Simulation summary

Task: estimate the DFT-r2SCAN result for Zr solute atom at the [001] symmetric tilt Σ5 (310) grain boundary in face-centred cubic Rh (substituting for Rh 1.8 Å from the boundary plane, one solute atom per 0.91 nm²) (remark: this method missed its lab check).
Answer: solute segregation energy, referenced to a substitutional site in bulk Rh (negative values favour segregation) -0.05 eV